Computed values

Q: What does r2SCAN give for a (11-20) slab of Sr2Tl (space group P-62m, hexagonal)?
A: The surface formation energy is 0.47 J m-2.

Task: estimate the r²SCAN+rVV10 result for a (110) slab of Cs3Sb8Ta (space group C2, monoclinic) (remark: may be polar).
Answer: surface formation energy 0.23 J m-2

Task: estimate the r²SCAN+rVV10 result for the (116) surface of Be2SiAs2Te (space group I-4m2).
Answer: surface formation energy 0.92 J m-2

Q: What does r²SCAN+U give for a (11-22) slab of CrNaO6Se2 (space group P3, trigonal)?
A: The surface formation energy is 0.57 J m-2.

Task: estimate the r2SCAN result for a (021) slab of ErFe2Mn4Sn6 (space group Cmm2, orthorhombic).
Answer: surface formation energy 0.99 J m-2

Task: estimate the r2SCAN result for a (201) slab of Ge4La3N11Ti2 (space group P4, tetragonal) (remark: may be polar).
Answer: surface formation energy 1.57 J m-2

Task: estimate the r2SCAN result for a (102) slab of As4B2BeSi (space group I-4, tetragonal).
Answer: surface formation energy 1.17 J m-2

Q: What does r²SCAN+rVV10 give for a (111) slab of Ca2FO6Ta2 (space group Fd-3m, cubic) (remark: perhaps lowered by a distortion)?
A: The surface formation energy is 1.01 J m-2.

Q: What does r2SCAN give for a (101) slab of N11Si6Sm3 (space group P4bm, tetragonal)?
A: The surface formation energy is 2.22 J m-2.

Q: What does r2SCAN give for a (101) slab of BeS3Si (space group P-42m, tetragonal)?
A: The surface formation energy is 0.26 J m-2.

Q: What does r2SCAN give for a (01-15) slab of Ag5CdCu15Mg4Zn15 (space group R-3m, rhombohedral)?
A: The surface formation energy is 1.03 J m-2.

Q: What does r²SCAN+rVV10 give for a (01-12) slab of BiLuSe2 (space group R-3m, rhombohedral)?
A: The surface formation energy is 0.30 J m-2.

Q: What does r2SCAN give for a (101) slab of As2CdMg2 (space group Ibca, orthorhombic)?
A: The surface formation energy is 0.65 J m-2.

Q: What does r2SCAN give for a (100) slab of O20Sb12Si (space group I-4, tetragonal)?
A: The surface formation energy is 0.25 J m-2.

Q: What does r2SCAN give for a (02-21) slab of FeO6Pb2Ru (space group R3, rhombohedral) (remark: perhaps lowered by a distortion)?
A: The surface formation energy is 0.88 J m-2.

Q: What does r2SCAN give for a (01-13) slab of Be4Ge4Hf3Ta (space group P-3m1, trigonal)?
A: The surface formation energy is 1.62 J m-2.

Task: estimate the r²SCAN+rVV10 result for a (0001) slab of 2H-MoSe2.
Answer: surface formation energy 0.19 J m-2

Task: estimate the r2SCAN result for a (107) slab of IRb2Sb2Zn2 (space group I4/mmm, tetragonal).
Answer: surface formation energy 0.29 J m-2

Q: What does PBEsol give for a (311) slab of BRu6Zr2 (space group Fm-3m, cubic)?
A: The surface formation energy is 2.87 J m-2.

Task: estimate the r2SCAN result for the (100) surface of Cs2ZnPb (space group Cmcm).
Answer: surface formation energy 0.15 J m-2

Q: What does r2SCAN give for a (131) slab of BaSc3Te6 (space group C2/m, monoclinic)?
A: The surface formation energy is 0.36 J m-2.

Q: What does r2SCAN give for a (131) slab of BTaW2 (space group Cmcm, orthorhombic)?
A: The surface formation energy is 3.42 J m-2.

Q: What does r²SCAN+rVV10 give for a (103) slab of CsInSb4 (space group Pnma, orthorhombic)?
A: The surface formation energy is 0.52 J m-2.

Q: What does r2SCAN give for a (001) slab of BNi4Si (space group P4/nbm, tetragonal) (spin polarization neglected)?
A: The surface formation energy is 2.18 J m-2.

Task: estimate the r2SCAN result for a (110) slab of Hg2MoO4 (space group P2/c, monoclinic).
Answer: surface formation energy 0.19 J m-2

Q: What does r2SCAN give for a (111) slab of Cu2HgSe4Ti (space group P-42m, tetragonal)?
A: The surface formation energy is 0.41 J m-2.

Q: What does r2SCAN give for the (021) surface of Mg3Sb2Se6 (space group C2/m) (remark: perhaps lowered by a distortion)?
A: The surface formation energy is 0.26 J m-2.

Q: What does r2SCAN give for the (10-1) surface of Zr6N5 (space group C2/m)?
A: The surface formation energy is 1.60 J m-2.

Q: What does r2SCAN give for a (100) slab of MgO6SiTe (space group P42nm, tetragonal)?
A: The surface formation energy is 1.23 J m-2.

Task: estimate the r2SCAN result for a (011) slab of B4CaLa2O12Th (space group P-1, triclinic).
Answer: surface formation energy 0.78 J m-2

Q: What does PBEsol give for a (151) slab of HfNb3Ti2 (space group Cmmm, orthorhombic)?
A: The surface formation energy is 2.20 J m-2.

Task: estimate the r2SCAN result for a (041) slab of FeGdNi4 (space group Cmmm, orthorhombic).
Answer: surface formation energy 2.06 J m-2